DFT results

Compound  System  Method  Remark  a_iso(²⁷Al) [MHz]  b(²⁷Al) = (A∥ − A_iso)/2 [MHz]
corundum (alumina)  nearest-neighbor C_O–Si_Al pair, charge +2, spin 1/2, about C1 symmetry, nucleus: Al with 5 O at 1.84 to 1.98 Å and 1 C at 2.09 Å, 2.09 Å from the atom with the most spin  DD-PBE0 on HSE06 geometries  the isotropic part lacks core polarization  30.2  6.29